Computed values

formula, symmetry, case, theory, remark, result
Si2 Zr1, Cmcm, "Pt incorporated on the Si sublattice, lowest-energy inequivalent site, rich limits bounded by the elemental phases or spontaneous vacancy formation, competing compounds not considered", r2SCAN, not checked against measurements, "Pt impurity formation energy in the Zr-rich limit, referenced to bulk Pt -1.88 eV; Pt impurity formation energy in the Si-rich limit, referenced to bulk Pt -1.09 eV"
interstitial Hf in amorphous Ni₅₀Zr₅₀, -, "seeded in the largest open-volume sites and relaxed, site-averaged", PBEsol on r2SCAN geometries, not checked against measurements; a learned potential made the glass, solution energy referenced to bulk Hf 0.27 eV
Al1 Os1, Pm3̄m, Ta incorporated on the Al sublattice, r2SCAN, not checked against measurements, "Ta impurity formation energy, referenced to bulk Ta and bulk Al -0.78 eV"
Ta5N6, P63/mcm, interstitial La, optB86b-vdW on r2SCAN geometries, not checked against measurements, solution energy of La relative to bulk La 2.05 eV